Calculated properties

## MgSnBi2 [I-42d]
r²SCAN results
bulk modulus: 34 GPa

## ZnAl3GeN5 [P2221]
r²SCAN results
bulk modulus: 202 GPa

## ScAlGe [Cmcm]
r²SCAN results
bulk modulus: 96 GPa

## Rb2HgZn2GeTe6 [C2/c]
r2SCAN+rVV10 results
bulk modulus: 24 GPa

## WTeSe [R3m]
r2SCAN+rVV10 results
bulk modulus: 46 GPa

## ordered NaInBiSb2.5As0.5 [Pmn21]
r²SCAN results
bulk modulus: 23 GPa

## Ag4Hf3S8 [P213]
r²SCAN results
bulk modulus: 63 GPa

## Ge9O3N10 [P21/m]
r²SCAN results
bulk modulus: 116 GPa

## LiNi2O4 [P4332]
r2SCAN+U results
bulk modulus: 147 GPa

## actinium nitride [Fm-3m]
r²SCAN results
bulk modulus: 112 GPa

## ordered Rb2Mg1.5Hg1.5Te4 [I222]
r2SCAN+rVV10 results
bulk modulus: 20 GPa

## CaDy3CrMn3B16 [Pm]
r²SCAN results
bulk modulus: 182 GPa